Computed values

Task: estimate the DFT-r2SCAN result for magnesium metaborate (C2/c) (for T = 300 K).
Answer: wavenumber below which modes carry 50% of the heat in a polycrystal with 100 nm grains 189 cm-1 and wavenumber below which modes carry 90% of the heat in a polycrystal with 100 nm grains 469 cm-1